Simulation summary

compound; space group; system; functional; remark; result
monoclinic lanthanum scandium tantalum oxide (LaScTa2O8); C2, No. 5; -3% (100) biaxial strain, out-of-plane dimension fixed; RS-DDH; -; computed electronic band gap 5.85 eV
cubic indium germanide (InGe); Fd-3m, No. 227; -; TM; -; computed electronic band gap 0.00 eV
tetragonal zinc hafnium nitride (ZnHfN2); I-42d, No. 122; -; DFT (PBEsol); doubtful; hole effective mass (harmonic mean over directions) 1.374 m0
tetragonal Cs2Li4Br5Cl; I-42m, No. 121; 1.5 GPa; HSE06 hybrid DFT; -; "cell length a 5.889 Å; c lattice constant 19.01 Å; density 3.671 g/cm^3; nearest-neighbor distance averaged over all atoms 2.627 Å; shortest Cs nearest-neighbour distance 3.590 Å; first-shell Cs bond distance (max.) 3.629 Å"